crystal	space group	case	functional	remark	isotropic ¹¹⁵In hyperfine coupling a [MHz]	axial ¹¹⁵In hyperfine coupling b (A∥ = a + 2b) [MHz]
InGaZnO4	P2/m	vacancy of Zn, Ga and Zn ordered in rows, charge +1, spin 1/2, about C1 symmetry, nucleus: In with 6 O at 2.15 to 2.23 Å, 4.69 Å from the atom with the most spin	DD-PBE0 on HSE06 geometries	the state is in doubt; the isotropic part lacks core polarization	-7.04	0.21
bixbyite In2O3	-	vacancy-vacancy pair (V_O–V_In), charge 0, spin 1/2, on the In site with 6 O at a mean 2.19 Å, about C1 symmetry, nucleus: In with 6 O at 2.13 to 2.25 Å, 2.25 Å from the atom with the most spin	DD-PBE0 on HSE06 geometries	this charge is never the stable one; the isotropic part lacks core polarization	-64.8	-2.39